[r2SCAN+U] double perovskite La₂LiMoO₆: formation energy = -3.03 eV per atom
[DFT (r2SCAN)] AgGaMg₂S₄ (I4̄2m): strongest infrared line = 343 cm-1, strongest infrared line's intensity = 1144 km/mol, total infrared intensity = 2609 km/mol, highest polar longitudinal frequency = 410 cm-1